First-principles data

According to r2SCAN+rVV10 with HSE06 band edges, the SnS/ZrNI vdW heterojunction has a conduction-band edge of the top layer above that of the bottom layer of 1.30 eV. According to r2SCAN+rVV10 with HSE06 band edges, CaSe(100) with a LaS(100) overlayer (remark: this method failed a lab check: a barrier's change between two metals on one substrate) has an electron Schottky barrier of 0.451 eV and a hole Schottky barrier of 2.40 eV. At the r2SCAN+rVV10 level, CaMg₂As₂(0001)/hexagonal CdSe(0001)A shows a work of separation W_sep of 1.09 J/m², a minimum distance across the interface d_min of 2.65 angstrom and an interfacial dipole energy of -0.834 eV. At the r2SCAN with HSE06 band edges level, Pd₃Cu on an a-ZrO₂ substrate (remark: a learned potential made the glass; doubtful) shows a hole Schottky barrier of 3.10 eV. At the r2SCAN+rVV10 with HSE06 band edges level, MoSe₂(0001) on top of Ag₂ZnSnS₄(001) shows a valence-band edge of the film above that of the substrate of -0.0969 eV and a conduction-band edge of the film above that of the substrate of -0.0205 eV. According to r2SCAN+rVV10 with HSE06 band edges, ZnO(0001)A on top of MoSe₂(0001) has a valence-band edge of the film above that of the substrate of -0.367 eV and a conduction-band edge of the film above that of the substrate of 0.754 eV. According to r2SCAN+rVV10 with HSE06 band edges, Ba₂SnO₄(001) with a ZrN(100) overlayer (remark: this method failed a lab check: a barrier's change between two metals on one substrate) has an electron Schottky barrier of 0.573 eV and a hole Schottky barrier of 3.85 eV. At the r2SCAN+rVV10 with HSE06 band edges level, SiGe(110) on top of KNdTe₂(101̄4) (remark: 4f levels left out) shows a valence-band edge of the film above that of the substrate of 0.422 eV and a conduction-band edge of the film above that of the substrate of -0.159 eV. According to r2SCAN+rVV10 with HSE06 band edges, IrF₃(101̄4) on top of cubic CdS(110) has a valence-band edge of the film above that of the substrate of 0.176 eV and a conduction-band edge of the film above that of the substrate of 1.30 eV. According to r2SCAN+rVV10 with HSE06 band edges, the Rh(111)/HfSiO₄(100) interface has an electron Schottky barrier of 3.34 eV. According to r2SCAN+rVV10, TaMoN(001)/SnSe(100) [Pnma] has a minimum distance across the interface d_min of 2.83 angstrom and an interfacial dipole energy of -0.746 eV. At the r2SCAN+rVV10 level, Pm-3n Nb3Sn(100) on Fd-3m Y2Ti2O7(100) (remark: this method failed a lab check: work of separation) shows a work of separation W_sep of 2.50 J/m². At the r2SCAN+rVV10 with HSE06 band edges level, hexagonal MoS₂(0001) on top of CaZn₂P₂(0001) shows a valence-band edge of the film above that of the substrate of -0.657 eV and a conduction-band edge of the film above that of the substrate of -0.707 eV. At the r2SCAN+rVV10 level, YB₄(100)/WC(101̄0) shows a work of separation W_sep of 2.93 J/m², a minimum distance across the interface d_min of 1.57 angstrom and a contact potential difference Φ(film) − Φ(substrate) of -1.65 eV. At the r2SCAN+rVV10 level, Imm2 SrSi6N8(010) on P42/mnm TiO2(101), fit 3 shows a work of separation W_sep of 2.19 J/m², a minimum distance across the interface d_min of 1.72 angstrom and an interfacial dipole energy of 0.667 eV. According to r2SCAN+rVV10 with HSE06 band edges, hexagonal CdS(0001)A with a Zr(0001) overlayer (remark: this method failed a lab check: a barrier's change between two metals on one substrate) has an electron Schottky barrier of -0.0150 eV and a hole Schottky barrier of 2.21 eV.